Simulation summary

## shorted capacitor of (0001)-oriented wurtzite-type GaN with (001)-oriented, NiO2-terminated LaNiO3 electrodes, 8 cation planes thick, cubic perovskite LaNiO3 strained to fit the film, single domain, at the interface that the polarization points toward
r2SCAN+rVV10 results
remark: not checked against measurements; an electrode reconstructed; an interface reacted
distance from the film's outermost cations to the electrode's first plane: 1.98 Å
buckling of the electrode's first plane: 0.58 Å
Bader charge of the nearer half of the electrode: -5.36 e/nm²
mean Bader charge of the film's outermost N: -1.59 e
greatest height of the film's N beyond its outermost cations: -0.58 Å

## short-circuited VN(111)/Al0.86Sc0.14N(0001)/VN(111) capacitor with a wurtzite film and V-terminated electrodes, single-domain film 8 cation planes thick, atomically sharp contacts, less abundant cation ordered in zigzag chains, rock-salt VN strained to match the film, interface at the tail of the polarization vector
r2SCAN+rVV10 results
remark: not checked against measurements
distance from the film's outermost cations to the electrode's first plane: 2.46 Å
buckling of the electrode's first plane: 0.42 Å
Bader charge of the nearer half of the electrode: 5.11 e/nm²
mean Bader charge of the film's outermost N: -2.19 e
greatest height of the film's N beyond its outermost cations: 0.73 Å

## zero-bias MIM junction of FE Hf0.5Zr0.5O2(001) (Pca2_1) with W(110) on both sides, 8 cation planes thick, ordered alloy, bcc W strained to fit the film, abrupt single-domain model, polarization counted from cubic fluorite, with Ru in place of the metal of the electrode's first plane at its top interface, polarized away from the top interface, at the interface that the polarization points away from
r2SCAN+rVV10 results
remark: not checked against measurements
distance from the film's outermost cations to the electrode's first plane: 2.84 Å
buckling of the electrode's first plane: 0.35 Å
Bader charge of the nearer half of the electrode: 1.72 e/nm²
mean Bader charge of the film's outermost O: -1.17 e
greatest height of the film's O beyond its outermost cations: 1.30 Å

## polar o-phase (Pca21) Hf0.5Zr0.5O2(001) with RuAl(110) top and bottom contacts shorted together, 8 cation planes thick, ordered alloy, CsCl-type RuAl strained to fit the film, abrupt single-domain model, polarization counted from cubic fluorite, with 1/2 H added for each outermost cation at its top interface, polarized toward the top interface, at the interface that the polarization points away from
r2SCAN+rVV10 results
remark: not checked against measurements
distance from the film's outermost cations to the electrode's first plane: 2.73 Å
buckling of the electrode's first plane: 0.28 Å
Bader charge of the nearer half of the electrode: 4.10 e/nm²
mean Bader charge of the film's outermost O: -1.39 e
greatest height of the film's O beyond its outermost cations: 1.58 Å

## a shorted capacitor of wurtzite Al0.67Sc0.33N (0001) between Mo(110) electrodes, 8 cation planes thick, ordered alloy with zigzag chains of the rarer cation, bcc Mo strained to fit the film, single domain, with Ti in place of the metal of the electrode's first plane at its top interface, polarized away from the top interface, at the interface that the polarization points away from
r2SCAN+rVV10 results
remark: not checked against measurements
distance from the film's outermost cations to the electrode's first plane: 2.48 Å
buckling of the electrode's first plane: 0.45 Å
Bader charge of the nearer half of the electrode: 5.78 e/nm²
mean Bader charge of the film's outermost N: -2.17 e
greatest height of the film's N beyond its outermost cations: 0.89 Å

## zero-bias MIM junction of FE ZrO2(001) (Pca2_1) with Mo(110) on both sides, 8 cation planes thick, bcc Mo strained to fit the film, abrupt single-domain model, polarization counted from cubic fluorite, with 1/2 F added for each outermost cation at its top interface, polarized toward the top interface, at the interface that the polarization points toward
r2SCAN+rVV10 results
remark: not checked against measurements
distance from the film's outermost cations to the electrode's first plane: 2.78 Å
buckling of the electrode's first plane: 0.34 Å
Bader charge of the nearer half of the electrode: 1.82 e/nm²
mean Bader charge of the film's outermost F: -0.82 e
mean Bader charge of the film's outermost O: -1.25 e
greatest height of the film's F beyond its outermost cations: 0.41 Å

## a shorted capacitor of wurtzite Zn0.67Mg0.33O (0001) between N-ended WN(0001) electrodes, 8 cation planes thick, ordered alloy with zigzag chains of the rarer cation, NiAs-type WN strained to fit the film, abrupt single-domain model, at the interface that the polarization points away from
r2SCAN+rVV10 results
remark: not checked against measurements; an electrode reconstructed
distance from the film's outermost cations to the electrode's first plane: 2.28 Å
buckling of the electrode's first plane: 0.09 Å
Bader charge of the nearer half of the electrode: -1.04 e/nm²
mean Bader charge of the film's outermost O: -1.15 e
greatest height of the film's O beyond its outermost cations: 0.83 Å

## WZ ZnO(0001) between (0001)-oriented rhenium plates with no voltage across them, 8 cation planes thick, hcp Re strained to fit the film, single domain, at the interface that the polarization points away from
r2SCAN+rVV10 results
remark: not checked against measurements; an interface reacted
distance from the film's outermost cations to the electrode's first plane: 2.59 Å
buckling of the electrode's first plane: 0.16 Å
Bader charge of the nearer half of the electrode: 6.19 e/nm²
mean Bader charge of the film's outermost O: -1.15 e
greatest height of the film's O beyond its outermost cations: 1.32 Å

## ferroelectric orthorhombic (Pca2_1) Hf0.5Zr0.5O2(001) sandwiched between short-circuited Si-terminated CoSi2(001) electrodes, 8 cation planes thick, ordered alloy, fluorite-type CoSi2 strained to fit the film, abrupt single-domain model, polarization counted from cubic fluorite, with 1/2 O removed and 1/2 F added for each outermost cation at its top interface, polarized toward the top interface, at the interface that the polarization points away from
r2SCAN+rVV10 results
remark: not checked against measurements; the electrode is strained by up to 5.1%
distance from the film's outermost cations to the electrode's first plane: 2.86 Å
buckling of the electrode's first plane: 0.09 Å
Bader charge of the nearer half of the electrode: 4.13 e/nm²
mean Bader charge of the film's outermost O: -1.50 e
greatest height of the film's O beyond its outermost cations: 1.23 Å

## short-circuited capacitor of tetragonal P4mm PbZr0.5Ti0.5O3(001) with TiC(001) electrodes, 17 cation planes thick, ending in (Zr,Ti)O2, ordered alloy, rock-salt TiC strained to fit the film, abrupt single-domain model, at the interface that the polarization points toward
r2SCAN+rVV10 results
remark: not checked against measurements; the electrode is strained by up to 7.7%
distance from the film's outermost cations to the electrode's first plane: 2.29 Å
buckling of the electrode's first plane: 0.33 Å
Bader charge of the nearer half of the electrode: -0.22 e/nm²
mean Bader charge of the film's outermost O: -1.29 e
greatest height of the film's O beyond its outermost cations: -0.19 Å

## short-circuited metal-insulator-metal stack (metal: Pt(111), insulator: wurtzite Al0.67Sc0.33N(0001)), 8 cation planes thick, ordered alloy with zigzag chains of the rarer cation, fcc Pt strained to fit the film, abrupt single-domain model, with Mo in place of the metal of the electrode's first plane at its top interface, polarized away from the top interface, at the interface that the polarization points away from
r2SCAN+rVV10 results
remark: not checked against measurements; an electrode reconstructed
distance from the film's outermost cations to the electrode's first plane: 2.46 Å
buckling of the electrode's first plane: 0.07 Å
Bader charge of the nearer half of the electrode: 4.11 e/nm²
mean Bader charge of the film's outermost N: -2.00 e
greatest height of the film's N beyond its outermost cations: 0.85 Å